DFT results

HSE12s run on Ga3In3AsSb5 in Cm, In_i⁰ defect, cell size N_atoms = 36 finished: D(E) averaged from about 0.4 eV below to about 0.4 eV above E_F = 0.118 states/eV per atom
vdW-DF2 run on ZnCo2Y6 in Immm, Fe_Co defect (9-fold site), 1-in-8 replacement finished: D(E) averaged from about 0.4 eV below to about 0.4 eV above E_F = 1.071 states/eV per atom, spin polarization ratio near the Fermi energy = -6.20 %, total magnetic moment per cell = 1.492 μB, max. atomic spin moment m_s = 1.589 μB
HSE06 run on Ir5Sc2B2Si in P4/mbm, V_Sc⁰ defect, cell size N_atoms = 40 finished: D(E) averaged from about 0.4 eV below to about 0.4 eV above E_F = 0.198 states/eV per atom
HSE06 run on Zn3AgBa4 in Pmm2, V_Ag⁰ defect, cell size N_atoms = 32 finished: D(E) averaged from about 0.4 eV below to about 0.4 eV above E_F = 0.845 states/eV per atom
BEEF-vdW run on Pd14InSb in P4/mmm finished: D(E) averaged from about 0.4 eV below to about 0.4 eV above E_F = 1.102 states/eV per atom
HSE12 run on RhV7 in I4/mmm, Mo_V defect (next to 1 Rh and 13 V), 1-in-28 replacement finished: D(E) averaged from about 0.4 eV below to about 0.4 eV above E_F = 0.611 states/eV per atom
HSE06 run on Ba2In5Ga3 in C222, Zn substituting for In (site 2 of 4), 1 in 15 finished: D(E) averaged from about 0.4 eV below to about 0.4 eV above E_F = 0.242 states/eV per atom
PBEsol run on L12 AlPt3 finished: D(E) averaged from about 0.4 eV below to about 0.4 eV above E_F = 0.577 states/eV per atom, arithmetic mean of the Voigt and Reuss shear moduli = 107.2 GPa, aggregate Young's modulus Y (VRH) = 281.9 GPa, C11 = 361.2 GPa, C12 = 199.3 GPa, C44 = 129.4 GPa
LDA run on In3Bi3Se3S5 in P1 finished: D(E) averaged from about 0.4 eV below to about 0.4 eV above E_F = 0.235 states/eV per atom
HSE06 run on Pd5Ag7Sn3Sb in Pm, Pb substituting for Ag (site 6 of 7), 1 in 14 finished: D(E) averaged from about 0.4 eV below to about 0.4 eV above E_F = 0.301 states/eV per atom
r2SCAN run on MnFe2Si in Fm-3m finished: D(E) averaged from about 0.4 eV below to about 0.4 eV above E_F = 0.730 states/eV per atom, spin polarization ratio near the Fermi energy = 93.48 %, max. atomic spin moment m_s = 2.840 μB
r2SCAN run on MnCuYGe2 in I-4m2, V_Mn⁰ defect, cell size N_atoms = 25 finished: D(E) averaged from about 0.4 eV below to about 0.4 eV above E_F = 0.379 states/eV per atom, spin polarization ratio near the Fermi energy = -27.54 %, total magnetic moment per cell = 15.28 μB, max. atomic spin moment m_s = 3.711 μB
r²SCAN+D3(BJ) run on Nb2TaTiC3 in R3m, V_C⁰ defect (site 3 of 3), cell size N_atoms = 28 finished: D(E) averaged from about 0.4 eV below to about 0.4 eV above E_F = 0.361 states/eV per atom
r²SCAN+rVV10 run on Ir3Ru7 in P-6m2, Cu_Ru defect (site 1 of 4), Cu doping level: 4.76% finished: D(E) averaged from about 0.4 eV below to about 0.4 eV above E_F = 0.859 states/eV per atom
r²SCAN+D3(BJ)-ATM run on Ti9ZnIn2 in P4/mmm finished: D(E) averaged from about 0.4 eV below to about 0.4 eV above E_F = 1.170 states/eV per atom
LDA run on Pt3IrGe4 in Pm finished: D(E) averaged from about 0.4 eV below to about 0.4 eV above E_F = 0.284 states/eV per atom
mBEEF run on Y3Fe4B4C3 in I4/mmm, F substituting for B (site 1 of 2), 25% F finished: D(E) averaged from about 0.4 eV below to about 0.4 eV above E_F = 0.472 states/eV per atom, spin polarization ratio near the Fermi energy = -38.39 %, total magnetic moment per cell = 9.49 μB, max. atomic spin moment m_s = 2.747 μB
PBEsol run on PdNiZn5 in P4/mmm, Au substituting for Zn (14-fold site), 1 in 20 finished: D(E) averaged from about 0.4 eV below to about 0.4 eV above E_F = 0.364 states/eV per atom
HSE06 run on PdRh2Y5 in Fmmm, Rh_Y⁰ defect (9-fold site), cell size N_atoms = 32 finished: D(E) averaged from about 0.4 eV below to about 0.4 eV above E_F = 0.643 states/eV per atom
optB88-vdW run on SrPtCuAl5 in Imm2, neutral Al interstitial, 32-atom cell finished: D(E) averaged from about 0.4 eV below to about 0.4 eV above E_F = 0.297 states/eV per atom
HSE06 run on Mg2MoPd9 in P4/mmm, neutral Mo vacancy, 48-atom cell finished: D(E) averaged from about 0.4 eV below to about 0.4 eV above E_F = 0.610 states/eV per atom
PBEsol run on Ti3Pt in Pm-3n, Y substituting for Pt, 1 in 8 finished: D(E) averaged from about 0.4 eV below to about 0.4 eV above E_F = 1.210 states/eV per atom
r2SCAN run on InTi2Hf in P4/mmm, Zn_In defect, 1-in-8 replacement finished: D(E) averaged from about 0.4 eV below to about 0.4 eV above E_F = 1.087 states/eV per atom
MS2 run on Ti2AlC MAX phase in P63/mmc, Sn substituting for Al, 25% Sn finished: D(E) averaged from about 0.4 eV below to about 0.4 eV above E_F = 0.385 states/eV per atom
r²SCAN+SOC run on TaFeAs in Pnma finished: D(E) averaged from about 0.4 eV below to about 0.4 eV above E_F = 0.469 states/eV per atom
HSE06 run on RhCaN in P42/mmc, Al_Rh defect, 1-in-8 replacement finished: D(E) averaged from about 0.4 eV below to about 0.4 eV above E_F = 0.266 states/eV per atom
PBEsol run on AlCuZr in P-6m2, Cu_Al⁰ defect, cell size N_atoms = 36 finished: D(E) averaged from about 0.4 eV below to about 0.4 eV above E_F = 0.699 states/eV per atom
HSE06 run on AlZn in P4/mmm, Mg_Zn defect, 1-in-16 replacement finished: D(E) averaged from about 0.4 eV below to about 0.4 eV above E_F = 0.297 states/eV per atom
HSE06 run on Na2PdNiO4 in P2/m, Cu substituting for Pd, 25% Cu finished: D(E) averaged from about 0.4 eV below to about 0.4 eV above E_F = 0.056 states/eV per atom, spin polarization ratio near the Fermi energy = 99.95 %, total magnetic moment per cell = 9 μB, max. atomic spin moment m_s = 1.620 μB
HSEsol run on Fe4CoGe2 in R-3m, neutral Ge vacancy, 28-atom cell finished: D(E) averaged from about 0.4 eV below to about 0.4 eV above E_F = 0.310 states/eV per atom, spin polarization ratio near the Fermi energy = -27.33 %, max. atomic spin moment m_s = 3.149 μB
HISS run on Sn3Cu2Au in R-3c, V_Sn⁰ defect, cell size N_atoms = 24 finished: D(E) averaged from about 0.4 eV below to about 0.4 eV above E_F = 0.294 states/eV per atom
AM05 run on Sn8InCu4Au3 in P3m1, V_Cu⁰ defect (site 2 of 4), cell size N_atoms = 48 finished: D(E) averaged from about 0.4 eV below to about 0.4 eV above E_F = 0.418 states/eV per atom